La3Rh2CdGa2 in Amm2, orthorhombic was studied in DFT-PBEsol (remark: without LO-TO splitting), where its top zone-centre optical mode equals 182 cm^-1.
Within DFT-PBEsol, Zr3MnAl3Si2 in P-62m, hexagonal (remark: without LO-TO splitting) is found to have a top zone-centre optical mode of 386 cm^-1.
Within PET-OMat-S (machine-learned potential), Au7Pb in Fm-3m, cubic (remark: without LO-TO splitting) is found to have a top zone-centre optical mode of 126 cm^-1.
NaCdInCl6 in P312 was studied in PET-MAD-S 1.6+D3(BJ) (machine-learned potential) (remark: without LO-TO splitting), where its top zone-centre optical mode equals 278 cm^-1.
Pb4Zr3O10 in I4/mmm was studied in DFT-PBEsol (remark: without LO-TO splitting), where its top zone-centre optical mode equals 733 cm^-1.
Rh3Mg2In in P4/mmm was studied in DFT-PBEsol (remark: without LO-TO splitting), where its top zone-centre optical mode equals 327 cm^-1.
Within PET-OMat-S (machine-learned potential), ordered In0.75Ga0.25P in Amm2, orthorhombic (+2.25% biaxial strain in the (001) plane, other dimensions held) (remark: without LO-TO splitting) is found to have a top zone-centre optical mode of 306 cm^-1.
Within PET-OMat-S (machine-learned potential), CsRbCu2SbP in P-3m1 (remark: without LO-TO splitting) is found to have a top zone-centre optical mode of 247 cm^-1.